Calculated properties

1. RuIr$_6$Ga (space group No. 123): SCAN+rVV10 density of electronic states g(E) within roughly 0.4 eV on either side of the Fermi level 0.625 states/eV per atom
2. Au$_7$CuSn$_8$ (space group No. 164), neutral Au vacancy (V$_{\mathrm{Au}}$) (site 2 of 4), 48-atom cell: SG4 density of electronic states g(E) within roughly 0.4 eV on either side of the Fermi level 0.366 states/eV per atom
3. Ta$_2$Se (space group No. 129), Ge atom occupying a Ta lattice site (Ge$_{\mathrm{Ta}}$) (13-fold site), 1 in 16: r2SCAN+rVV10+SOC density of electronic states g(E) within roughly 0.4 eV on either side of the Fermi level 0.452 states/eV per atom
4. WPt$_2$Ge$_3$ (space group No. 26), neutral Ge vacancy (V$_{\mathrm{Ge}}$) (next to 2 Ge, 5 Pt and 1 W), 24-atom cell: HSE06 hybrid DFT density of electronic states g(E) within roughly 0.4 eV on either side of the Fermi level 0.254 states/eV per atom
5. CoNi$_2$Cu$_3$Al$_6$ (space group No. 65), neutral Ni-on-Cu antisite defect (Ni$_{\mathrm{Cu}}$) (next to 8 Al, 3 Cu and 3 Ni), 24-atom cell: DFT (PBEsol) density of electronic states g(E) within roughly 0.4 eV on either side of the Fermi level 0.370 states/eV per atom, spin polarization around the Fermi energy -1.67 %, net μ$_{spin}$ per cell 0.287 Bohr magnetons, highest spin magnetic moment among all atomic sites 0.170 Bohr magnetons
6. TaNb$_2$WMo$_4$ (space group No. 10): DFT (PBEsol) density of electronic states g(E) within roughly 0.4 eV on either side of the Fermi level 0.562 states/eV per atom, arithmetic mean of the Voigt and Reuss shear moduli 104.1 GPa, isotropic Young's modulus in the Voigt–Reuss–Hill (VRH) scheme 274.6 GPa, highest Gamma-point phonon wavenumber of the calculated cell 262.1 cm⁻¹, ΔH$_{mix}$ relative to TaNb$_3$Mo$_4$ (P2/m) and TaW$_3$Mo$_4$ (P2/m) -11.15 meV/atom, Hill-averaged Poisson ratio 0.319
7. CaAu2GaGe (space group P4/nmm), neutral Au-on-Ge antisite, 30-atom cell: rMS-RPBEl density of electronic states g(E) within roughly 0.4 eV on either side of the Fermi level 0.403 states/eV per atom
8. Y3RhAgPdGa3 (space group P-6): optPBE-vdW density of electronic states g(E) within roughly 0.4 eV on either side of the Fermi level 0.716 states/eV per atom
9. AgZnIn (space group No. 156), Sn atom occupying an In lattice site (Sn$_{\mathrm{In}}$), 1 in 9: HISS density of electronic states g(E) within roughly 0.4 eV on either side of the Fermi level 0.280 states/eV per atom
10. LaYSbBi (space group No. 160), Zr atom occupying a La lattice site (Zr$_{\mathrm{La}}$), 25% Zr: r2SCAN+SOC density of electronic states g(E) within roughly 0.4 eV on either side of the Fermi level 0.302 states/eV per atom
11. Cr3Si-type triniobium aluminide, Pt atom occupying an Al lattice site (Pt$_{\mathrm{Al}}$), 25% Pt: r2SCAN+SOC density of electronic states g(E) within roughly 0.4 eV on either side of the Fermi level 0.977 states/eV per atom
12. SrAg$_6$Zn$_6$ (space group No. 12), neutral Zn vacancy (V$_{\mathrm{Zn}}$) (site 1 of 2), 26-atom cell: DFT (PBEsol) density of electronic states g(E) within roughly 0.4 eV on either side of the Fermi level 0.338 states/eV per atom
13. Pd$_{17}$PtTe$_{12}$ (space group No. 38): r2SCAN meta-GGA density of electronic states g(E) within roughly 0.4 eV on either side of the Fermi level 0.527 states/eV per atom
14. Ta$_2$WMoC$_4$ (space group No. 156), neutral C vacancy (V$_{\mathrm{C}}$) (next to 3 Mo and 3 Ta), 32-atom cell: HSE06 hybrid DFT density of electronic states g(E) within roughly 0.4 eV on either side of the Fermi level 0.305 states/eV per atom
15. ordered Ge$_{2.5}$Si$_{4.5}$C (space group No. 25), neutral Cu interstitial (Cu$_{\mathrm{i}}$), 32-atom cell: GFN1-xTB (tight binding) density of electronic states g(E) within roughly 0.4 eV on either side of the Fermi level 0.159 states/eV per atom
16. Bi$_2$Sn$_3$As$_6$ (space group No. 8), Pb atom occupying a Sn lattice site (Pb$_{\mathrm{Sn}}$) (site 3 of 3), 1 in 9: HSE06 hybrid DFT density of electronic states g(E) within roughly 0.4 eV on either side of the Fermi level 0.208 states/eV per atom
17. Ga$_2$Al$_6$N$_7$P (space group No. 156), Zn atom occupying a Ga lattice site (Zn$_{\mathrm{Ga}}$) (next to 1 N), 25% Zn: HSE06 hybrid DFT density of electronic states g(E) within roughly 0.4 eV on either side of the Fermi level 0.039 states/eV per atom
18. BaAuCu (space group No. 187), Zn atom occupying an Au lattice site (Zn$_{\mathrm{Au}}$), 1 in 8: r2SCAN+SOC (remark: doubtful) density of electronic states g(E) within roughly 0.4 eV on either side of the Fermi level 0.437 states/eV per atom
19. Ta8W (space group I4/mmm), neutral Ta vacancy (14-fold site), 27-atom cell: DFT (PBEsol) density of electronic states g(E) within roughly 0.4 eV on either side of the Fermi level 1.196 states/eV per atom
20. ordered InP$_{0.5}$Sb$_{0.5}$ (space group No. 156), Te atom occupying a P lattice site (Te$_{\mathrm{P}}$), 1 in 9: r2SCAN meta-GGA density of electronic states g(E) within roughly 0.4 eV on either side of the Fermi level 0.163 states/eV per atom
21. HfAgCu (space group No. 123): WC density of electronic states g(E) within roughly 0.4 eV on either side of the Fermi level 0.475 states/eV per atom
22. Sr$_2$Au$_4$Ga$_3$Al (space group No. 115), neutral Ga vacancy (V$_{\mathrm{Ga}}$) (5-fold site), 30-atom cell: rev-vdW-DF2 density of electronic states g(E) within roughly 0.4 eV on either side of the Fermi level 0.451 states/eV per atom
23. Fe (space group Fm-3m): optB86b-vdW+SOC (remark: doubtful) density of electronic states g(E) within roughly 0.4 eV on either side of the Fermi level 1.667 states/eV per atom
24. CaPd$_4$Ge$_2$ (space group No. 136): HSE06 hybrid DFT density of electronic states g(E) within roughly 0.4 eV on either side of the Fermi level 0.373 states/eV per atom